Calculated properties

formula & case & theory & remark & result \\
\hline
amorphous In-Ga-Zn oxide (In:Ga:Zn = 1:1:2) & O atom (bonded to 1 In, 2 Ga and 1 Zn; to 1 In and 2 Ga without the defect; 3.40 Å from the defect) at an O vacancy holding one H (charge -1; as H on metal; the missing O was bonded to 1 In, 1 Ga and 2 Zn; nearest metals In at 1.7 Å, Zn at 2.1 Å, Zn at 2.2 Å, Ga at 2.6 Å and Ga at 3.5 Å) & r2SCAN & such values missed their lab check; a learned potential made the glass; metals trap two of the electrons, and in HSE06 such forms are almost never as stable as charge +1 & ¹⁷O NMR quadrupolar coupling parameter C_Q 2.97 MHz; quadrupole asymmetry parameter η 0.60 \\
adsorbed CH$_{3}$CHCHN(CH$_{3}$)CH$_{3}$ on θ-CuAl$_{2}$(101) with mixed Al/Cu termination & - & rev-vdW-DF2 & this method missed its lab check & adsorption energy ΔE$_{ads}$ (exothermic negative) -0.94 eV; E$_{form}$ (ref. CH$_{4}$(g), NH$_{3}$(g), H$_{2}$(g)) 4.05 eV \\